Calculations on a (041) slab of Cu₆BaSi₂ (space group Cmcm, #63) with DFT (r2SCAN) yield a γ_surf of 1.18 J m⁻².

Calculations on a (011̄3) slab of MoW₂Sc (space group P3m1, #156) with DFT (r2SCAN) yield a γ_surf of 2.63 J m⁻².

Calculations on a (013) slab of CoFeSc (space group Imma, #74) with DFT (r2SCAN) yield a γ_surf of 2.15 J m⁻².

With r2SCAN+U, we obtain for Cu₃O₄ (space group C2/m, #12) a cell volume per atom of 10.4 A^3/atom.

Calculations on the (1-10) surface of Zn4Ti3Ge3O16 (space group P1) with DFT (r2SCAN) yield a γ_surf of 1.04 J m⁻².

With r2SCANh, we obtain for La16Ir15AsO48 (space group P1) a calculated band gap of 2.01 eV.

With r2SCAN, with faces that a learned potential relaxed and DFT didn't, we obtain for CsCl-type RuSi (space group Pm3̄m, #221) an E_form of a 5 nm particle from MLFF-relaxed slabs not re-relaxed in DFT of -0.433 eV/atom.

With DFT (r2SCAN), we obtain for InScTeO₆ (space group P321, #150) a density of 5.84 g/cm^3, an energy relative to competing phases of -2 meV/atom and a cohesive energy per atom of 5.00 eV/atom.